Simulation summary

NbN (niobium nitride), (11-20)-oriented slab, about 9 Å thick, with aluminum in place of the outermost niobium
functional: DFT (LDA)
mean distance to the nearest neighbour: 2.077 Å
height between the outermost atoms: 6.976 Å
distance from a replaced site to the nearest atom of the rest of the film: 1.945 Å

YNbO4 (yttrium niobate) (P21, no. 4), (100)-oriented surface, film thickness 15.3 Å
functional: DFT-PBEsol
mean distance to the nearest neighbour: 1.996 Å
distance between the film's outermost nuclei: 14.72 Å
shortest distance between two atoms: 1.818 Å

NaNO2 (Imm2), (110) surface, 8.9 Å film
functional: DFT-r2SCAN
mean distance to the nearest neighbour: 1.544 Å
distance between the film's outermost nuclei: 6.860 Å
shortest distance between two atoms: 1.257 Å

Pt (platinum), (111)-oriented slab, about 14 Å thick, with copper in place of the outermost platinum
functional: DFT-PBEsol
mean distance to the nearest neighbour: 2.647 Å
height between the outermost atoms: 10.95 Å
distance from a replaced site to the nearest atom of the rest of the film: 2.587 Å

Co2Si-type dinickel germanide(100) slab, film thickness 10.3 Å
functional: DFT-PBE
mean distance to the nearest neighbour: 2.377 Å
distance between the film's outermost nuclei: 9.288 Å
shortest distance between two atoms: 2.330 Å

Cu4SO3, 2D sheet
functional: DFT-PBEsol
mean distance to the nearest neighbour: 1.959 Å
height between the outermost atoms: 0.653 Å
lattice constant a: 5.618 Å
mean distance from O to its 4 nearest neighbours: 1.978 Å
mean distance from S to its 4 nearest neighbours: 2.124 Å

face-centered cubic lithium metal(001) slab, film thickness 12.9 Å
functional: DFT-PBEsol
mean distance to the nearest neighbour: 3.044 Å
distance between the film's outermost nuclei: 10.84 Å
shortest distance between two atoms: 3.041 Å

monoclinic InGaO3(100) slab (C2/m, no. 12), film thickness 19.1 Å
functional: DFT-PBEsol
mean distance to the nearest neighbour: 1.905 Å
distance between the film's outermost nuclei: 16.99 Å
shortest distance between two atoms: 1.822 Å